Calculated properties

With a mean-field microkinetic model on RPBE//rev-vdW-DF2 (worse than guessing on published processes), we obtain for RhSi deposition by thermal ALD on (011)-oriented, silicon-terminated RhSi (isostructural with MnP, b < a < c) exposed to RhCl3 and then SiH4 in each cycle (doses: 10 Pa for 2 s then 100 Pa for 10 s, with 5 s purges) (remark: this model missed its lab check; growth from the precursor alone may be false; some by-products' volatility is assumed; saturation is unsure, as dense layers rebuild the surface; unlimited, CVD-like growth from an endless supply of gas) a net growth per cycle of rhodium at a deposition temperature of 100 °C of 7.7 atoms/nm² and a net growth per cycle of silicon at a deposition temperature of 100 °C of 7.7 atoms/nm².

With optB86b-vdW on r2SCAN geometries, we obtain for Au migration by the vacancy mechanism in HfN (space group Fm-3m) (on N's site, paired with a vacancy of N, rich limits set by the pure elements or spontaneous vacancies, ignoring other compounds) (remark: the same calculation in r2SCAN missed its lab check; diffusion in real samples may be far faster) a Q with thermal equilibrium vacancies (Hf-rich limit) of 3.26 eV and a Q with thermal equilibrium vacancies (N-rich limit) of 4.92 eV.